ZrHo2CaN4 in Fmm2
functional: r2SCAN
piezoelectric d coefficient for hydrostatic loading: 10.7 pC/N
algebraically smallest principal piezoelectric strain constant under a polar-axis field: -7.5 pC/N
highest piezoelectric charge constant in shear: 78.5 pC/N
maximum thickness-shear electromechanical coupling coefficient k²: 45.0 %